hydroxylated monoclinic HfO2(-111) surface (2.3 terminal OH/nm², 2.3 bridging OH/nm²), C atom (bonded to 2 H and 2 C) of intact adsorbed (3-aminopropyl)triethoxysilane, at a coverage of 0.76/nm² by r2SCAN ΔSCF on r2SCAN+rVV10 geometries (remark: its lab check passed, but had no case like this; partly dissociated, with a bond stretched by over 18%; a bond of the surface opens) → binding energy Eb of the carbon 1s level with respect to the vacuum level of the surface without adsorbates (calibrated to one measured line) 289.79 eV
α-cristobalite SiO2(101) surface with 4.9 single silanol groups per nm², C atom (in C2H5Cl3Mo; bonded to 3 H and C) of the adsorbed product of the step O-MoCl4* + BEt3 → O-MoEtCl3* + BEt2Cl (earlier: MoCl5 binds at O-H and loses Cl as HCl), at a coverage of 0.61/nm² by r2SCAN ΔSCF on r2SCAN+rVV10 geometries (remark: its lab check passed, but had no case like this; the product may have lower forms) → binding energy Eb of the carbon 1s level with respect to the vacuum level of the surface without adsorbates (calibrated to one measured line) 290.54 eV
clean Ru(0001) surface, C atom (in C6H18HfN3; bonded to 3 H and N; C-N 1.44 Å) of the adsorbed product of the step Hf(NMe2)4 → Hf(NMe2)3* + NMe2*, at a coverage of 0.99/nm² by r2SCAN ΔSCF on r2SCAN+rVV10 geometries (remark: its lab check passed, but had no case like this; the product may have lower forms; the hole is probably overscreened in this small cell; a charge-transfer final state, so the main line may lie higher) → C 1s core-level binding energy relative to EF (calibrated against one experimental peak) 285.73 eV
bare Mo(110), C atom (bonded to 3 H and N; one of 6 alike) of intact adsorbed HfCp(NMe2)3, coverage 0.89 per nm² by PBEsol ΔSCF on r2SCAN+rVV10 geometries (remark: its lab check passed, but had no case like this) → C 1s core-level binding energy relative to EF (calibrated against one experimental peak) 285.55 eV
clean NiSi(010) (Pnma setting, b the shortest axis), C atom (bonded to 2 O and C, and to Si of the surface) of intact adsorbed acetic acid, at a coverage of 0.89/nm² by RPBE ΔSCF on r2SCAN+rVV10 geometries (remark: its lab check passed, but had no case like this; the thin slab distorts; the surface is metastable, as it has a lower form; at best metastable, as a reacted form is lower) → C 1s core-level binding energy relative to EF (calibrated against one experimental peak) 286.79 eV
bare TiN(100), C atom (bonded to 3 H and C; one of 2 alike) of intact adsorbed tricarbonyl(2,3-dimethylbutadiene)ruthenium, coverage 0.86 per nm² by r2SCAN ΔSCF on r2SCAN+rVV10 geometries (remark: its lab check passed, but had no case like this; the hole is probably overscreened in this small cell; a charge-transfer final state, so the main line may lie higher) → C 1s core-level binding energy relative to EF (calibrated against one experimental peak) 285.93 eV
Si(100)-(2×1), with one OH and one H on each dimer, and every OH on the same side of the row, C atom (in C3H6O2; bonded to 3 H and C) of reacted EtCOOH (inserted into a surface Si-Si bond), coverage 0.85 per nm² by HSE06 ΔSCF on r2SCAN+rVV10 geometries (remark: other products may be lower) → binding energy Eb of the carbon 1s level with respect to the vacuum level of the surface without adsorbates (calibrated to one measured line) 289.32 eV
amorphous Si3N4 (NH2: 4.3 nm⁻², NH: 4.3 nm⁻²), C atom (bonded to 3 H and N; one of 6 alike) of intact adsorbed ZrCp(NMe2)3, at a coverage of 0.86/nm² by PBEsol ΔSCF on r2SCAN+rVV10 geometries (remark: its lab check passed, but had no case like this; one small patch, and a learned potential made the glass; the surface is metastable, as it has a lower form; partly dissociated, with a bond stretched by over 18%; a bond of the surface opens) → binding energy Eb of the carbon 1s level with respect to the vacuum level of the surface without adsorbates (calibrated to one measured line) 290.20 eV